tetragonal AuRhSr2N [No. 123] | r²SCAN+SOC | electronic density of states near the Fermi level (within about 0.4 eV) 0.371 states/eV per atom
monoclinic In2NaKI4 [No. 10], neutral argon at an interstitial site, 32 atoms per supercell | GGA-PBEsol | calculated widest band gap in the vicinity of the Fermi level 1.986 eV | calculated energy of the lowest unoccupied state relative to the highest occupied state 1.986 eV
BaRh2Zn [R-3m], (11-20) surface, 4.4 Å film | r²SCAN+SOC | specific surface energy 1.14 J m-2
simple cubic Po | HSE12s | calculated energy gap 0.00 eV [lab value: band gap = 0 eV (metallic, no gap)]
tetragonal AgPd2Mg [No. 123] | BEEF-vdW (remark: doubtful: the average over energy may be far from the value at the Fermi level itself, and can even change the other way) | electronic density of states near the Fermi level (within about 0.4 eV) 0.316 states/eV per atom
K2TaSnO6 [Fm-3m], neutral O vacancy, 30-atom cell, from the pure elements | HSE (remark: doubtful: it includes the strain energy of another functional's geometry) | E_f -1.89 eV
tetragonal Ga7PdY2 [No. 99], neutral vacant gallium site (site 5 of 5), 30 atoms per supercell | HSE | electronic density of states near the Fermi level (within about 0.4 eV) 0.244 states/eV per atom
monoclinic Al4In2As3Sb3 [No. 8], gallium substituting for aluminum (site 1 of 4), x_Ga = 4.17% | HSE | a-axis length 22.27 Å | cell parameter along the b axis 4.281 Å | cell parameter along the c axis 7.417 Å | average bond length at the dopant site (4 nearest neighbors) 2.576 Å | change in cell volume per atom -0.025 %
trigonal Al6Cu3Ir(11-20) surface [No. 156], film thickness 8.3 Å | r²SCAN+SOC | calculated energy gap 0.00 eV
monoclinic ZrRb2Cl4Br2(010) surface [No. 12], film thickness 7.2 Å | HSEsol (remark: doubtful: it includes the strain energy of another functional's geometry) | specific surface energy 0.07 J m-2
tetragonal Al4Pt3Sr2Ge [No. 115], lead substituting for germanium, on 1 of 4 sublattice sites | r²SCAN | substitutional energy 0.80 eV
rhombohedral Fe2Ba3O8 [No. 166] | CHGNet 0.3.0 (machine-learned potential) | V/N 16.6 Å3/atom